DFT results

crystal; symmetry; case; theory; remark; surface energy [J/m2]
Ti2GeN(10-11); P63/mmc, No. 194; -; r²SCAN; -; 1.71
Mo3Re2C4; R3m; (10-14) surface; r²SCAN; -; 3.19
TiPd3Pt4(112); I4/mmm, No. 139; -; r²SCAN; -; 1.93
RbSnBi; I-42d; (001) surface; r²SCAN; may be polar; 0.26
Cs2MgHfO4(301); I-4, No. 82; -; r²SCAN; perhaps lowered by a distortion; 0.60
ZnAl2S4(311); Fd-3m, No. 227; -; r²SCAN; -; 0.69
KLi2Al3AsP3(001); Imm2, No. 44; -; r2SCAN+rVV10; -; 0.44
YSc2Zr2N5(31-2); C2/m, No. 12; -; r²SCAN; -; 1.40
HgAs2(101); P43212, No. 96; -; r²SCAN; -; 0.34
CsHgAlSe3(101); C2/c, No. 15; -; r²SCAN; -; 0.15
TiW3(012); Immm, No. 71; -; r²SCAN; -; 3.51
Cs2PdI2Cl4(112); I4/mmm, No. 139; -; r2SCAN+rVV10; -; 0.25
V2Mn5Co2Ga3(110); Immm, No. 71; -; r²SCAN; -; 1.97
Y4Al4O11(11-2); P1, No. 1; -; r²SCAN; -; 1.53
BaFe3PtSb12(02-21); R-3, No. 148; no spin; r²SCAN; -; 0.93
Sr3WO6(10-1); P21/c, No. 14; -; r²SCAN; perhaps lowered by a distortion; 1.10
Cs3(P2O2F10)(PF6); P-1, No. 2; (110) face; r2SCAN+rVV10; -; 0.17
CsPbBi; C2221; (111) surface; r²SCAN; -; 0.18
TmBO3; P-62c; (11-28) surface; r²SCAN; -; 1.09
Ba2SnSbO6(01-12); R3m, No. 160; -; r2SCAN+rVV10; -; 0.87
Li3Mn3Sn2(310); Cmmm, No. 65; -; r²SCAN; -; 0.88
Na2SnGeS3; Cm; (010) surface; r²SCAN; -; 0.43
Li2Ti3Pt2AuIn3(112); I-4m2, No. 119; -; r²SCAN; may be polar; 1.62
Cu3AlGeS5(010); P1, No. 1; -; r²SCAN; -; 0.53